First-principles data

optB88-vdW run on Lu (P63/mmc) finished: N(E) within ~0.2 eV of E_F = 1.634 states/eV per atom, average Fermi velocity = 3.246 10⁵ m/s
LDA run on delta2-MoN, -4.5% axial strain in the [0001] direction finished: N(E) within ~0.2 eV of E_F = 0.432 states/eV per atom, average Fermi velocity = 7.147 10⁵ m/s, strain energy = 45.82 meV/atom, uniaxial stress σ (positive in tension) = -33.23 GPa